DFT results

* Si2H4O2SSe (Pc, No. 7): r2SCAN+rVV10 mean bond length between the Si site and its 2 nearest neighbours 1.473 angstrom